Simulation summary

[HSE06@PBE] monoclinic Cd5PbSeS4Te (Cm, No. 8): calculated band gap = 2.0 eV
[r²SCAN] monteponite (cadmium oxide), (110) slab, 8.3 Å film: density of states within about 0.2 eV of the Fermi level = 0.144 states/eV per atom
[MACE-MPA-0 (machine-learned potential)] ε-titanium monoxide, (10-10) slab, 16.0 Å film: surface energy = 1.1 J/m²
[GFN1-xTB (tight binding)] hexagonal MoNbS4 (P-6m2, No. 187): density of states within about 0.4 eV of the Fermi level = 0.469 states/eV per atom